Heusler SnMnNi2, (110)-oriented surface, 6.4-Å-thick slab; PBE; magnetization M: 1.12 μB/atom
tetragonal CrNbC (P4/nmm, No. 129), (100)-oriented surface, 4.6-Å-thick slab; PBEsol (remark: doubtful); magnetization M: 0.25 μB/atom
tetragonal Mn2CsP2 (I4/mmm, No. 139), (101)-oriented surface, 7.4-Å-thick slab; PBE; magnetization M: 0.98 μB/atom
trigonal VSe2 (P-3m1, No. 164), two-dimensional (2D) nanosheet, N = 2 layers; PBE (remark: doubtful); magnetization M: 0.10 μB/atom
gamma′-AlNi3, (111)-oriented surface, 6.1-Å-thick slab; optB88-vdW; magnetization M: 0.16 μB/atom
MnNiSe2 (R3m), sheet, 4 layers; rev-vdW-DF2; magnetization M: 0.80 μB/atom
orthorhombic TiTaO4 (Cmmm, No. 65), (010)-oriented surface, 13.6-Å-thick slab; vdW-DF-C09; magnetization M: 0.12 μB/atom
orthorhombic NiCo3GeSi3 (Amm2, No. 38); AM05; magnetization M: 0.10 μB/atom